Computed values

Calculations on chlorine incorporated on the tellurium sublattice (Cl_Te) in a sheet of Hf1 S2 Te1 (x_Cl = 25%) with LDA yield a DOS within ~0.4 eV of E_F of 0.171 states/eV per atom.